With RPBE//r2SCAN+rVV10, we obtain for 1L-MoS2 after S → O exchange of 5.7 S per nm² (1.40 nm² cell) a shift of the vacuum level from the unmodified surface (against the potential deep in the slab) of 0.61 eV.
Calculations on initially bare (110)-oriented rutile TiO2 after replacement of 3.5 × 10¹⁴ O atoms/cm² with 2 Cl per atom removed (1.15 nm² cell) with HSE06//r2SCAN+rVV10 (remark: sensitive to the slab's thickness) yield a shift of the vacuum level from the unmodified surface (against the potential deep in the slab) of 1.11 eV.